DFT results

Within r2SCAN, MoGeSi (P4/nmm) is found to have a magnetic moment per atom of 0.00 μB per atom. La2CoCuGa6 (P4mm) was studied in r2SCAN, where its magnetic moment per atom equals 0.00 μB per atom. Within an optimally tuned hybrid (PBE-based, with a spin-orbit correction), anti-CdCl2-type Cs2O (R-3m) is found to have a calculated energy difference ΔEg between the smallest direct and fundamental band gaps using the optimally tuned (OT) hybrid of 0.62 eV. Within RPBE, the (111) face of YIr2B2 (Fddd) is found to have a DFT (RPBE) adsorption energy for C* of 2.30 eV. The (001) face of Np2Cu4As5 (I4/mmm) was studied in RPBE, where its DFT (RPBE) adsorption energy for H* equals -0.44 eV, its RPBE Ead(CO) equals -0.67 eV and its RPBE adsorption energy of H relative to that of CO equals 0.22 eV. Within r2SCAN, AcCo2P2 (I4/mmm) (remark: the magnetic order is undecided) is found to have a maximum local magnetic moment of 0.70 Bohr magnetons, a saturation magnetization of 0.00 T, an absolute DOS spin polarization at EF of 0.0 % and an energy change from FM to the most stable non-FM ordering of -1 meV per magnetic atom. Na3BaLaO4 (P2_1/m) was studied in r2SCAN, where its mass density equals 4.44 g cm⁻³, its energy relative to competing phases equals 76 meV atom⁻¹ and its cohesive energy Ec equals 4.56 eV atom⁻¹. Within the study of a defect in HSE06 (on r2SCAN+rVV10's structures), the point defect H(i) in K2Se2S (Cmc2_1) is found to have an EC − ED (HSE06) of 1.20 eV, a HSE06 acceptor ionisation energy of the defect, measured from the top of the valence band of 1.06 eV and a deepest defect energy level above the VBM or below the CBM, whichever is closer (DFT-HSE06) of 0.74 eV. RbGaTe2 (I4/mcm) was studied in HSE06, where its calculated energy gap equals 1.62 eV. Within Quantum ESPRESSO (B86bPBE-XDM), the SiH2Cl2 system under study is found to have a lattice binding energy of 37.8 kJ/mol and a volume per mole of formula units of 58.8 cm³/mol. CsPb2F5 (I4/mcm) was studied in r2SCAN, where its atomic volume equals 20.6 Å³ per atom. Within PET-MAD, on structures that it relaxed and DFT didn't, the (210) face of ThRuZn (Pnma) (remark: on (210), nearest to Ru and Th) is found to have an E_ads(dissociated CH4, adjacent fragments, MLIP//MLIP) of -0.04 eV.